Si(100)-(2×1), with one Cl on each dimer atom, etch step (*Si)2(*SiCl)SiCl + H2O(g) → (*Si)2(*SiCl)Si(OH) + HCl(g) (H2O replacing Cl), 1.18 nm² cell by RPBE//r²SCAN+rVV10 (remark: r2SCAN+rVV10 missed its lab check on barriers) => intrinsic activation barrier (referenced to the adsorbed reactants) 0.94 eV, barrier height relative to the separated reactants 1.25 eV, reverse barrier from the adsorbed products 0.39 eV, overall energy barrier (largest increase from any state to a subsequent one, including desorption) 1.25 eV
borophosphosilicate glass with three B and two P to 14 Si (modelled as Si28B6P4O75), reaction P-O + H2O → P-OH + H-O of one molecule with one P-O bond, at one 1.58 Å bond picked for a low transition state, with the attacked P bonded to 4 O, and the leaving O to 1 P and 1 Si at an angle of 131° to the bond by r²SCAN+rVV10 (remark: barely checked against measurements; the glass is a bond-switching model; other bonds change too; probably about 0.2 eV too low, to judge by coupled cluster on molecules; the highest of 3 saddles; the H passes by way of another atom; includes the molecule's move from another atom, where it may react more easily; a higher saddle may lie on the way) => reaction barrier measured from the molecule's most stable state beside the bond 1.26 eV